AuZn8 [I4/mmm, No. 139] by PBEsol => electronic density of states near the Fermi level (within about 0.2 eV) 0.318 states/eV per atom
Pb2BiTaO6 [P4/mmm], at 6 GPa by r2SCAN => electronic density of states near the Fermi level (within about 0.2 eV) 0.189 states/eV per atom
SrPd2Si2 [P4/nmm] by r2SCAN => electronic density of states near the Fermi level (within about 0.2 eV) 0.436 states/eV per atom
MnPdN2 [I-42d] by v2-sregTM (remark: doubtful: the cell's symmetry or starting geometry may have kept it from a lower structure) => electronic density of states near the Fermi level (within about 0.2 eV) 0.801 states/eV per atom
CrRh6Ag [P4/mmm, No. 123] by MS-PBEl => electronic density of states near the Fermi level (within about 0.2 eV) 0.988 states/eV per atom, spin polarization around the Fermi energy 25.55 %, max. atomic spin moment ms 2.228 Bohr magnetons
PbSnCdSe3 [I4mm, No. 107] by BEEF-vdW => electronic density of states near the Fermi level (within about 0.2 eV) 0.067 states/eV per atom
Cr3Ge [Fm-3m, No. 225] by r²SCAN+SOC => electronic density of states near the Fermi level (within about 0.2 eV) 0.668 states/eV per atom, max. atomic spin moment ms 2.290 Bohr magnetons, largest magnitude of the atomic orbital moment μL 0.014 Bohr magnetons
In3Al2Sb5 [C2/m] by PBEsol => electronic density of states near the Fermi level (within about 0.2 eV) 0.550 states/eV per atom